Calculated properties

compound  case  functional  remark  result
homogeneous gas-phase protolytic reaction between Ta(CH3O)4(OH) and H2O producing Ta(CH3O)3(OH)2 and CH3OH  -  PBE0-D3(BJ)//ωB97X-D3(BJ)  the same calculation in ωB97M-V missed its lab check on activation energies; the saddle lies below the separated products  ΔH‡ (298 K, singlet path, vs. separated reactants) -16.7 kJ/mol
gas-phase ligand-exchange reaction SiHCl3 + GeH4 → SiH2Cl2 + GeH3Cl  -  PBE0-D3(BJ)//ωB97X-D3(BJ)  not checked against measurements  ΔH‡ (298 K, singlet path, vs. separated reactants) 183.5 kJ/mol
gas-phase reaction MoH2Cp2 + HOSiH2OSiH2OH → MoH(OSiH2OSiH2OH)Cp2 + H2  path: direct proton transfer from the second OH; second reactant: a molecular model of a pair of neighbouring silanols; surface modeled: silica  r2SCAN-D4//ωB97X-D3(BJ)  not checked against measurements  ΔH‡ (298 K, singlet path, vs. separated reactants) 140.0 kJ/mol
gas-phase ligand-exchange reaction IrH3F3 + AlH3 → IrH4F2 + AlH2F  -  CCSD(T)//ωB97X-D3(BJ)  not checked against measurements; the saddle lies below the separated products; a species has a lower, rearranged form; strong spin-orbit coupling is left out; a species is a high-lying quartet, not what would really form; its basis overbinds saddles with such heavy atoms, so the barrier is probably too low  activation enthalpy ΔH‡ at 298 K (quartet pathway, relative to isolated reactants) -263.5 kJ/mol
gas-phase ligand-exchange reaction VOCl3 + SiH(CH3)3 → VH(O)Cl2 + SiCl(CH3)3  -  ωB97M-V//ωB97X-D3(BJ)  not checked against measurements  ΔH‡ (298 K, singlet path, vs. separated reactants) 69.1 kJ/mol
homogeneous gas-phase protolytic reaction between Mo(NH2)2Cl3 and NH3 producing Mo(NH2)3Cl2 and HCl  -  PW6B95-D3(BJ)//ωB97X-D3(BJ)  the same calculation in ωB97M-V missed its lab check on activation energies; the saddle lies below the separated products  activation enthalpy at 298 K relative to the separated reactants on the doublet surface 12.0 kJ/mol
gas-phase protolysis TaH3Cp2 + CH3CH2OH → TaH2(CH3CH2O)Cp2 + H2  -  PW6B95-D3(BJ)//ωB97X-D3(BJ)  the same calculation in ωB97M-V missed its lab check on activation energies  ΔH‡ (298 K, singlet path, vs. separated reactants) 112.9 kJ/mol
homogeneous gas-phase protolytic reaction between NbCl2F3 and HCl producing NbCl3F2 and HF  -  PW6B95-D3(BJ)//ωB97X-D3(BJ)  the same calculation in ωB97M-V missed its lab check on activation energies  ΔH‡ (298 K, singlet path, vs. separated reactants) 24.7 kJ/mol
homogeneous gas-phase protolytic reaction between SiH(CH3)3 and PH3 producing CH3SiH(CH3)PH2 and CH4  -  CCSD(T)//ωB97X-D3(BJ)  the same calculation in ωB97M-V missed its lab check on activation energies  ΔH‡ (298 K, singlet path, vs. separated reactants) 283.6 kJ/mol
Br + SiH2I2 → HBr + SiHI2 (abstraction, gas phase)  -  PBE0-D3(BJ)//ωB97X-D3(BJ)  the same calculation in ωB97M-V missed its lab check on activation energies; the saddle lies below the separated products  activation enthalpy at 298 K relative to the separated reactants on the doublet surface -35.1 kJ/mol
homogeneous gas reaction Ta(CH3)3Cl2 + CF3 → Ta(CH2)(CH3)2Cl2 + CHF3 (abstraction route)  -  PBE0-D3(BJ)//ωB97X-D3(BJ)  the same calculation in ωB97M-V missed its lab check on activation energies  activation enthalpy at 298 K relative to the separated reactants on the doublet surface 18.0 kJ/mol
the gas-phase protolysis Mo(CH3O)2Cl3 + CH3OH → Mo(CH3O)3Cl2 + HCl  -  PBE0-D3(BJ)//ωB97X-D3(BJ)  the same calculation in ωB97M-V missed its lab check on activation energies; the saddle lies below the separated products  activation enthalpy at 298 K relative to the separated reactants on the doublet surface -14.9 kJ/mol
gas-phase protolysis Pt(MeCp)(CH3)3 + (CH3)3CNH2 → Pt((CH3)3CNH)(MeCp)(CH3)2 + CH4  -  ωB97M-V//ωB97X-D3(BJ)  this method missed its lab check on activation energies  ΔH‡ (298 K, singlet path, vs. separated reactants) 191.8 kJ/mol
gas-phase reaction Zn(C2H5)2 → ZnH(C2H5) + C2H4  -  r2SCAN-D4//PBE0-D3(BJ)  the same calculation in ωB97M-V missed its lab check on main-group barriers  one-step enthalpy of activation, 298 K 169.1 kJ/mol
gas-phase reaction MoO2Br2 + Si(NH2)4 → MoO2(NH2)Br + SiBr(NH2)3  second reactant: a molecular model of an amino group; surface modeled: silicon nitride  PW6B95-D3(BJ)//ωB97X-D3(BJ) (ωB97X-V for some structures)  not checked against measurements; the saddle lies below the separated products; another of the model's groups binds in the highest saddle, which may lie too low; a lower saddle may exist  ΔH‡ (298 K, singlet path, vs. separated reactants) -11.6 kJ/mol
gas-phase abstraction Ru(CH2CHCH2)2(cod) + OH → Ru(cyclo[CH2CH2CHCHCH2CHCHCH])(CH2CHCH2)2 + H2O  cod: 1,5-cyclooctadiene  r2SCAN-D4//ωB97X-D3(BJ)  the same calculation in ωB97M-V missed its lab check on activation energies  activation enthalpy at 298 K relative to the separated reactants on the doublet surface -33.5 kJ/mol
homogeneous gas reaction Ga(C2H5)3 + CF3 → Ga(CH3CH)(C2H5)2 + CHF3 (abstraction route)  -  PW6B95-D3(BJ)//ωB97X-D3(BJ)  the same calculation in ωB97M-V missed its lab check on activation energies  activation enthalpy at 298 K relative to the separated reactants on the doublet surface 13.8 kJ/mol
the gas-phase insertion Si(CH3)4 + SiHCl → CH3SiHClSi(CH3)2CH3  -  PW6B95-D3(BJ)//ωB97X-D3(BJ)  the same calculation in ωB97M-V missed its lab check on activation energies  ΔH‡ (298 K, singlet path, vs. separated reactants) 55.4 kJ/mol
gas-phase protolysis TiHCpCl2 + H2 → TiH2CpCl + HCl  -  ωB97M-V//ωB97X-D3(BJ)  this method missed its lab check on activation energies; the saddle lies below the separated products  ΔH‡ (298 K, singlet path, vs. separated reactants) 161.9 kJ/mol
the gas-phase protolysis NiCp2 + PH3 → Ni(PH2)Cp + CpH  -  r2SCAN-D4//ωB97X-D3(BJ)  the same calculation in ωB97M-V missed its lab check on activation energies; the saddle lies below the separated products  activation enthalpy ΔH‡ at 298 K for the triplet pathway from isolated reactants 100.4 kJ/mol
gas-phase oxidative addition IrCp + NH3 → IrH(NH2)Cp  -  ωB97M-V//ωB97X-D3(BJ)  this method missed its lab check on activation energies; strong spin-orbit coupling is left out  activation enthalpy ΔH‡ at 298 K for the triplet pathway from isolated reactants -69.5 kJ/mol
gas-phase ligand-exchange reaction NbCl5 + GeH4 → NbHCl4 + GeH3Cl  -  PW6B95-D3(BJ)//ωB97X-D3(BJ)  not checked against measurements  ΔH‡ (298 K, singlet path, vs. separated reactants) 80.1 kJ/mol
the gas-phase abstraction WOF4 + SiH3 → WOF3 + SiH3F  -  PW6B95-D3(BJ)//ωB97X-D3(BJ)  the same calculation in ωB97M-V missed its lab check on activation energies; a lower saddle may exist; strong spin-orbit coupling is left out  activation enthalpy at 298 K relative to the separated reactants on the doublet surface 9.6 kJ/mol
gas-phase silylation Ru(C2H5)Cp(CO)2 + SiH2Cl2 → Ru(SiHCl2)Cp(CO)2 + C2H6  -  PBE0-D3(BJ)//ωB97X-D3(BJ)  not checked against measurements; part of the path wasn't followed, so the barrier may be higher; a lower saddle may exist  ΔH‡ (298 K, singlet path, vs. separated reactants) 146.1 kJ/mol